First-principles data

G0W0@r2SCAN run on Mg2Ir2Ge [#15], start: r²SCAN finished: τe at 2 eV (G₀W₀) = 6.3 fs, G₀W₀ IMFP for 2 eV electrons = 3.07 nm, τh at 2 eV (G₀W₀) = 6.2 fs, G0W0 hole inelastic mean free path at 2 eV = 1.3 nm, G₀W₀ IMFP for 5 eV electrons = 1.3 nm